Computed values

## monoclinic Au2RbK2CsP2 (space group Pm), biaxial ε∥ = -1%, (001) plane
HSE results
volume: 31.2 Å³ per atom

## Zn$_{2}$PdZr$_{3}$ (space group P4/mmm)
r²SCAN results
lowest optical phonon at the zone centre (negative if imaginary): 82.01 cm⁻¹

## Ag2GeSe2Te (space group Imm2)
GAM results
calculated band gap: 0.00 eV

## GaInAgMg (space group Cm)
GGA-PBEsol results
lattice constant a: 7.732 Å
lattice constant b: 4.512 Å
lattice constant c: 5.346 Å
density: 6.396 g/cm³
mean distance to the nearest neighbour: 2.752 Å
β of the conventional cell: 118.2 °